C on N's site next to O on N's site in Si2N2O [Cmc21] was studied in DFT-HSE06, where its M$_{tot}$ (q = +1) equals 1 Bohr magnetons and its M$_{tot}$ (q = -2) equals 0 Bohr magnetons.
Within DFT-HSE06, the vacancy–vacancy complex (Vac$_\text{O}$–Vac$_\text{O}$) in theta-alumina is found to have a M$_{tot}$ (q = +2) of 0 Bohr magnetons, a M$_{tot}$ (q = 0) of 0 Bohr magnetons and a M$_{tot}$ (q = -1) of 1 Bohr magnetons.
Within DFT-HSE06, the C–Be complex (C$_\text{As}$–Be$_\text{B}$) in zinc-blende boron arsenide is found to have a M$_{tot}$ (q = -1) of 1 Bohr magnetons and a M$_{tot}$ (q = -2) of 0 Bohr magnetons.
Within DFT-HSE06, the P–As complex (P$_\text{C}$–As$_\text{C}$) in cubic diamond (carbon) is found to have a M$_{tot}$ (q = +2) of 0 Bohr magnetons.